Computed values

reactant complex of the gas-phase ligand exchange Si(CH3)3(N(CH3)2) + BH3 → SiH(CH3)2(N(CH3)2) + BH2CH3, multiplicity = 1 by ωB97X-D3(BJ) -> S − ΣS(free reactants) at 298 K, 1 bar -174.9 J/(mol K), N–B bond length (additional bond between the reactants) 1.64 Å, N-B Mayer bond order (extra bond between the reactants) 0.69, q<sub>Hirshfeld</sub> (first reactant fragment) 0.39 e
initial complex of MoI<sub>4</sub> with AlH(CH<sub>3</sub>)<sub>2</sub> on the gas-phase ligand-exchange pathway to MoHI<sub>3</sub> + Al(CH<sub>3</sub>)<sub>2</sub>I, multiplicity = 3 by ωB97X-D3(BJ) -> S − ΣS(free reactants) at 298 K, 1 bar -153.5 J/(mol K), q<sub>Hirshfeld</sub> (first reactant fragment) 0.27 e, net spin population on the first reactant fragment 1.99
product adduct in the gas-phase ligand-exchange reaction of SiH<sub>2</sub>Cl<sub>2</sub> with Al(CH<sub>3</sub>)<sub>3</sub> to give SiHCl<sub>2</sub>CH<sub>3</sub> and AlH(CH<sub>3</sub>)<sub>2</sub>, multiplicity = 1 by ωB97X-D3(BJ) -> S − ΣS(free reactants) at 298 K, 1 bar -156.8 J/(mol K), Cl–Al bond length (additional bond between the reactants) 2.55 Å, Cl-Al Mayer bond order (extra bond between the reactants) 0.30, q<sub>Hirshfeld</sub> (first reactant fragment) 0.03 e
intermediate complex in the ligand exchange WOCl<sub>4</sub> + Al(CH<sub>3</sub>)<sub>3</sub> → WO(CH<sub>3</sub>)Cl<sub>3</sub> + Al(CH<sub>3</sub>)<sub>2</sub>Cl in the gas phase, spin singlet, original and newly formed bonds coexisting by ωB97X-D3(BJ) -> S − ΣS(free reactants) at 298 K, 1 bar -180.7 J/(mol K), q<sub>Hirshfeld</sub> (first reactant fragment) 0.12 e
product adduct in the gas-phase ligand-exchange reaction of TaBr<sub>5</sub> with Al(CH<sub>3</sub>)<sub>3</sub> to give Ta(CH<sub>3</sub>)Br<sub>4</sub> and Al(CH<sub>3</sub>)<sub>2</sub>Br, multiplicity = 1 by ωB97X-D3(BJ) -> S − ΣS(free reactants) at 298 K, 1 bar -164.4 J/(mol K), Br–Al bond length (additional bond between the reactants) 2.45 Å, Br-Al Mayer bond order (extra bond between the reactants) 0.57, q<sub>Hirshfeld</sub> (first reactant fragment) 0.07 e
the reactant complex of the gas-phase reaction HCl + Si(NH2)3 → H + SiCl(NH2)3, doublet; second reactant: a molecular model of a K centre, which is a threefold Si with an unpaired electron; surface modeled: silicon nitride by ωB97X-D3(BJ) -> S − ΣS(free reactants) at 298 K, 1 bar -122.5 J/(mol K), H–N bond length (additional bond between the reactants) 1.72 Å, H-N Mayer bond order (extra bond between the reactants) 0.13, q<sub>Hirshfeld</sub> (first reactant fragment) -0.14 e, net spin population on the first reactant fragment 0.01
the reactant complex of the gas-phase protolysis Pt(acac)2 + CH3OH → Pt(CH3O)(acac) + Hacac, singlet; Hacac: acetylacetone (enol), acac: acetylacetonate by ωB97X-D3(BJ) -> S − ΣS(free reactants) at 298 K, 1 bar -132.7 J/(mol K), q<sub>Hirshfeld</sub> (first reactant fragment) 0.07 e
reactant complex of the gas-phase reaction HfCpCl3 + Si(NH2)4 → Hf(NH2)CpCl2 + SiCl(NH2)3, singlet; second reactant: a molecular model of an amino group; surface modeled: silicon nitride by ωB97X-D3(BJ) -> S − ΣS(free reactants) at 298 K, 1 bar -204.5 J/(mol K), Hf–N bond length (additional bond between the reactants) 2.37 Å, Hf-N Mayer bond order (extra bond between the reactants) 0.43, q<sub>Hirshfeld</sub> (first reactant fragment) -0.35 e